rutile SnO2 (No. 136), Sb-for-Sn substitution next to a Ga-for-Sn substitution, charge +1, spin 1/2, about Cs symmetry, nucleus: Sn with 6 O at 2.07 Å, 4.66 Å from the atom with the most spin by DD-PBE0 on HSE06 geometries (remark: the isotropic part lacks core polarization) → isotropic ¹¹⁹Sn hyperfine coupling constant A_iso 14.4 MHz, ¹¹⁹Sn dipolar hyperfine coupling T (A∥ = a_iso + 2T) 0.40 MHz
hexagonal La2O3 (No. 164), Sn-for-La substitution, charge -2, spin 1/2, about C1 symmetry, nucleus: Sn with 3 O at 2.27 to 2.31 Å, part of the defect and with the most spin by HSE06 (remark: this charge is never the stable one; the isotropic part lacks core polarization) → isotropic ¹¹⁹Sn hyperfine coupling constant A_iso 864 MHz, ¹¹⁹Sn dipolar hyperfine coupling T (A∥ = a_iso + 2T) -407 MHz
baddeleyite-type HfO2, Sn-for-Hf substitution next to an In-for-Hf substitution, charge 0, spin 1/2, about C1 symmetry, nucleus: Sn with 7 O at 2.03 to 2.44 Å, part of the defect, 5.22 Å from the atom with the most spin by r²SCAN on HSE06 geometries (remark: a lower, rearranged state exists; the isotropic part lacks core polarization) → isotropic ¹¹⁹Sn hyperfine coupling constant A_iso 3.53 MHz, ¹¹⁹Sn dipolar hyperfine coupling T (A∥ = a_iso + 2T) -0.15 MHz
MgO, Sn-for-Mg substitution, charge +1, spin 1/2, about Oh symmetry, nucleus: Sn with 6 O at 2.18 Å, part of the defect and with the most spin by r²SCAN on HSE06 geometries (remark: this charge is never the stable one; the isotropic part lacks core polarization) → isotropic ¹¹⁹Sn hyperfine coupling constant A_iso -26083 MHz, ¹¹⁹Sn dipolar hyperfine coupling T (A∥ = a_iso + 2T) 0.00 MHz